Calculated properties

## Ga4As2O9 [Pbam], (010) surface
r²SCAN results
surface energy: 0.55 J/m2

## (211)-oriented antiperovskite InNNi3 surface, ISPIN = 1
r²SCAN results
surface energy: 1.51 J/m2